Simulation summary

We ran DFT (r2SCAN) on Zn at the Σ5 (310)[001] symmetric tilt grain boundary in bcc W (substituting for W 1.2 Å from the boundary plane, one solute atom per 0.79 nm²) (remark: this method missed its lab check) and found that its E$_{seg}$ vs. substitutional solute in bulk W (E$_{seg}$ < 0: segregation favored) is -0.61 eV.